First-principles data

According to r²SCAN, CoI3IrN4 (#65) has an E_form of 0.02 eV atom⁻¹.

At the r²SCAN level, Mn15FeV4N20 (P-4) shows an E_form of -0.67 eV atom⁻¹.

At the r²SCAN+rVV10 level, BiNaSe2 (#227) shows an E_form of -0.86 eV atom⁻¹.

At the r²SCAN level, As8Ga6Mg3 (#25) shows an E_form of -0.45 eV atom⁻¹.